When RbTbS2 (R-3m) is calculated with r²SCAN+rVV10, the mean net atomic charge of Rb from Bader analysis is 0.80 e, the mean net atomic charge of Tb from Bader analysis is 1.96 e and the mean net atomic charge of S from Bader analysis is -1.38 e.
We ran r2SCAN on Nb5Ag (Cmmm) and found that its mean net atomic charge of Nb from Bader analysis is 0.20 e and its mean net atomic charge of Ag from Bader analysis is -1.02 e.
We ran r2SCAN on Sc2Rh5InB2 (P4/mbm) and found that its mean net atomic charge of Sc from Bader analysis is 1.66 e, its mean net atomic charge of Rh from Bader analysis is -0.72 e, its mean net atomic charge of In from Bader analysis is 0.46 e and its mean net atomic charge of B from Bader analysis is -0.10 e.
We ran r2SCAN on Au6SiBi2 (Fm-3m) and found that its mean net atomic charge of Au from Bader analysis is -0.45 e, its mean net atomic charge of Si from Bader analysis is 1.19 e and its mean net atomic charge of Bi from Bader analysis is 0.76 e.
We ran r²SCAN+rVV10 on NaP2Po (P21/m) and found that its mean net atomic charge of Na from Bader analysis is 0.85 e, its mean net atomic charge of P from Bader analysis is -0.20 e and its mean net atomic charge of Po from Bader analysis is -0.45 e.
We ran r2SCAN on Ba2MgAu3 (Fmmm) and found that its mean net atomic charge of Ba from Bader analysis is 1.28 e, its mean net atomic charge of Mg from Bader analysis is 1.17 e and its mean net atomic charge of Au from Bader analysis is -1.24 e.
When Sc3In (Pm-3m) is calculated with r2SCAN, the mean net atomic charge of In from Bader analysis is -2.43 e.
We ran r2SCAN on LaVS3 (Pnma) and found that its mean net atomic charge of La from Bader analysis is 1.91 e, its mean net atomic charge of V from Bader analysis is 1.51 e and its mean net atomic charge of S from Bader analysis is -1.14 e.